formula	symmetry	system	method	remark	equilibrium activation energy for diffusion by the N vacancy mechanism, relative to its most stable site (Zr-rich limit) [eV]	equilibrium E_a for N-vacancy-assisted diffusion from the ground-state site, N-rich [eV]
ZrN (zirconium nitride)	#225	Mn impurity, rich conditions defined by equilibrium with the elemental solids or by vacancy formation energies falling to zero, other intermetallic or compound phases disregarded	optB86b-vdW on r2SCAN geometries	the same calculation in r2SCAN missed its lab check	3.14	11.59